crystal & case & theory & remark & result \\
\hline
amorphous In-Ga oxide (In:Ga = 2:1) & O atom (bonded to 1 In and 2 Ga; to 2 In and 2 Ga without the defect; 3.51 Å from the defect) at interstitial H (charge -1; as a hydroxyl; nearest metals Ga at 2.5 Å, In at 2.5 Å, In at 2.9 Å, In at 2.9 Å and Ga at 2.9 Å) & HSE06 on r2SCAN geometries & such values missed their lab check; a learned potential made the glass; metals trap two of the electrons, and in HSE06 such forms are almost never as stable as charge +1; includes a lasting rearrangement of the glass & ¹⁷O quadrupole coupling constant (C_Q) 5.26 MHz \\
amorphous indium zinc oxide with an atomic In:Zn ratio of 5:1 & O atom (bonded to 4 In at 2.12 to 2.35 Å), defect-free, quenched sample 7 & r2SCAN with semicore states & such values missed their lab check; a learned potential made the glass & ¹⁷O quadrupole coupling constant (C_Q) 1.99 MHz \\
amorphous gallium zinc oxide with an atomic Ga:Zn ratio of 1:5 & O atom (bonded to 1 Ga and 2 Zn; 1.90 Å from the defect) at interstitial H (charge +1; as a hydroxyl; nearest metals Zn at 2.4 Å, Zn at 2.5 Å, Zn at 2.6 Å, Zn at 2.6 Å and Ga at 2.8 Å) & LAK on r2SCAN geometries & such values missed their lab check; a learned potential made the glass & ¹⁷O quadrupole coupling constant (C_Q) 4.85 MHz \\
amorphous multicomponent oxide with In, Ga and Zn cations in a mole ratio of 1:4:1 & O atom (bonded to 1 In and 2 Ga; 2.74 Å from the defect) at an O vacancy holding two H (charge +2; as one H on metal and a hydroxyl; the missing O was bonded to 3 Ga and 1 Zn; nearest metals Ga at 1.8 Å, Ga at 2.0 Å, Ga at 2.4 Å, Zn at 2.7 Å and Ga at 3.5 Å) & HSE06 on r2SCAN geometries & such values missed their lab check; a learned potential made the glass & ¹⁷O quadrupole coupling constant (C_Q) 4.00 MHz \\
amorphous gallium zinc oxide with an atomic Ga:Zn ratio of 1:1 & O atom (bonded to 1 Ga and 3 Zn; 2.86 Å from the defect) at an O vacancy holding one H (charge +1; as H on metal; the missing O was bonded to 1 Ga and 2 Zn; nearest metals Zn at 2.0 Å, Ga at 2.1 Å, Zn at 2.3 Å, Ga at 2.9 Å and Ga at 3.2 Å) & r2SCAN & such values missed their lab check; a learned potential made the glass & ¹⁷O quadrupole coupling constant (C_Q) 3.65 MHz; electric field gradient asymmetry parameter 0.58 \\
amorphous In-Ga-Zn oxide (In:Ga:Zn = 3:1:1) & O atom (bonded to 1 In and 2 Ga; 2.79 Å from the defect) at an O vacancy holding one H (charge +1; as H on metal; the missing O was bonded to 2 In and 1 Ga; nearest metals Ga at 1.8 Å, In at 2.1 Å, In at 2.6 Å, In at 3.2 Å and In at 3.7 Å) & HSE06 on r2SCAN geometries & such values missed their lab check; a learned potential made the glass & ¹⁷O quadrupole coupling constant (C_Q) 3.90 MHz \\
amorphous multicomponent oxide with In, Ga and Zn cations in a mole ratio of 2:3:1 & O atom (bonded to 2 In and 2 Ga; 3.12 Å from the defect) at an O vacancy holding one H (charge +1; as H on metal; the missing O was bonded to 2 Ga and 1 Zn; nearest metals Ga at 1.7 Å, Ga at 1.7 Å, Zn at 2.6 Å, Ga at 3.5 Å and Zn at 3.5 Å) & LAK on r2SCAN geometries & such values missed their lab check; a learned potential made the glass; includes a lasting rearrangement of the glass & ¹⁷O quadrupole coupling constant (C_Q) 2.98 MHz \\
amorphous gallium zinc oxide with an atomic Ga:Zn ratio of 5:1 & O atom (bonded to 3 Ga at 1.86 to 1.91 Å), defect-free, quenched sample 4 & r2SCAN with semicore states & such values missed their lab check; a learned potential made the glass & ¹⁷O quadrupole coupling constant (C_Q) 5.44 MHz \\
amorphous In-Ga oxide (In:Ga = 1:2) & O atom (bonded to 2 In and 1 Ga at 1.83 to 2.14 Å), defect-free, quenched sample 4 & r2SCAN with semicore states & such values missed their lab check; a learned potential made the glass & ¹⁷O quadrupole coupling constant (C_Q) 6.60 MHz \\
amorphous indium zinc oxide with an atomic In:Zn ratio of 1:5 & O atom (bonded to 1 In and 3 Zn at 1.97 to 2.18 Å) (the lower in coupling of 2 such), defect-free, quenched sample 3 & r2SCAN with semicore states & such values missed their lab check; a learned potential made the glass & ¹⁷O quadrupole coupling constant (C_Q) 1.58 MHz \\
amorphous In-Ga-Zn oxide (In:Ga:Zn = 3:2:1) & O atom (bonded to 3 In and 1 Zn; 2.80 Å from the defect) at an O vacancy holding two H (charge 0; as two H on metals; the missing O was bonded to 2 In, 1 Ga and 1 Zn; nearest metals Zn at 1.7 Å, Ga at 2.0 Å, In at 2.8 Å, In at 2.8 Å and In at 3.2 Å) & r2SCAN & such values missed their lab check; a learned potential made the glass; includes a lasting rearrangement of the glass; the sign means little, as η is near 1 & ¹⁷O quadrupole coupling constant (C_Q) 1.89 MHz; electric field gradient asymmetry parameter 0.94 \\
amorphous indium gallium oxide with an atomic In:Ga ratio of 3:1 & O atom (bonded to 3 In and 1 Ga at 1.90 to 2.34 Å), defect-free, quenched sample 8 & r2SCAN with semicore states & such values missed their lab check; a learned potential made the glass & ¹⁷O quadrupole coupling constant (C_Q) -2.71 MHz \\